First-principles data

| crystal | case | method | remark | high-temperature end of the ALD window for a scan from 50 to 400 °C [°C] |
|---|---|---|---|---|
| rhodium thermal ALD on Rh(111), metal precursor dicarbonyl(cyclopentadienyl)rhodium(I), co-reactant O3 | doses: 10 Pa for 2 s then 100 Pa for 10 s, with 5 s purges | a mean-field microkinetic model on rev-vdW-DF2 (worse than guessing on published processes) | this model missed its lab check; the model has no sink for the precursor's carbon, so any that stays limits growth; no sign that the precursor is stable; rests on which adsorbates are assumed to crowd each other; the precursor may go on decomposing, so the real window may end far lower; the film may be impure | 400 |